Simulation summary

AgSn in I41/amd by PET-OMAD-S (machine-learned potential) (remark: without LO-TO splitting) -> highest zone-center phonon 133 cm-1
TiWN₂ in #187, on the lattice of HfWN2 by PET-OMat-S (machine-learned potential) (remark: without LO-TO splitting) -> highest zone-center phonon 539 cm-1
phase III nitrate of potash, at 16 GPa by DFT (PBEsol) (remark: without LO-TO splitting) -> highest zone-center phonon 1404 cm-1
HfNbC₂ in #123 by DFT (PBE) (remark: without LO-TO splitting) -> highest zone-center phonon 608 cm-1